Computed values

DFT-r2SCAN predicts that hexagonal ZnFe₃Zr₂ in P6₃/mmc has a mean atomic volume of 15.1 Å³/atom.